IrAsS (Pmn2_1, no. 31) / WC (remark: doubtful: it includes the strain energy of another functional's geometry) / ΔEf -0.6 eV atom⁻¹
Ag2BiGaS4 (I-42m), on the lattice of Ag2InGaS4 / CAM-B3LYP / calculated band gap 3.8 eV